The band of the symmetric N-C stretch of CH3 bonded to N (mixed with the rock of CH3 bonded to N; the higher in wavenumber of 2 such; 2 modes per cell) at the reacting site after the step N-H* + Hf(NMe2)4 → N-Hf(NMe2)3* + HNMe2 on a-Si3N4 surface (4.3 NH2 nm⁻², 4.3 NH nm⁻²) (1.2 nm² cell) was studied in rev-vdW-DF2 (remark: not checked against measurements; one small patch, and a learned potential made the glass; the product may have lower forms), where its IR intensity per cell from the dynamic dipole normal to the surface equals 17 km/mol.

The band of the bend of OH bonded to Hf (mixed with the Hf-O stretch of OH bonded to Hf; bend of OH bonded to two Hf; one mode per cell) at the reacting site before the step O-H* + SiMe3(NMe2) → O-SiMe3* + HNMe2 on amorphous HfO2 surface with 6.7 OH groups per nm² (1.2 nm² cell) was studied in r²SCAN+rVV10 (remark: not checked against measurements; one small patch, and a learned potential made the glass; less sure, as it couples to atoms that were held), where its IR intensity per cell from the dynamic dipole normal to the surface equals 1.0 km/mol.

Within rev-vdW-DF2, the band of the Si-H stretch of SiH bonded to Ge and two Si (one mode per cell) at the reacting site after the step GeH4(g) → GeH3* + H* (at two bonded surface atoms (bare Ge and bare Ge)) on Si(110) surface with all other sites capped by H (1.3 nm² cell) (remark: not checked against measurements; the product may have lower forms) is found to have an IR intensity per cell from the dynamic dipole normal to the surface of 8.4 km/mol.

The band of the Si-O stretch of O bonded to Al and Si (mixed with the Al-O stretch of O bonded to Al and Si; one mode per cell) at the reacting site before the step Al-O-H* + HfCl4 → Al-O-HfCl3* + HCl (earlier: AlMe3 monomer binds at O-H and loses Me as CH4, then H2O replaces the grafted group's Me with OH, releasing CH4 (twice)) on SiO2(101) (α-cristobalite, 4.9 single silanols/nm²) (1.6 nm² cell) was studied in PBEsol (remark: not checked against measurements), where its IR intensity per cell from the dynamic dipole normal to the surface equals 140 km/mol.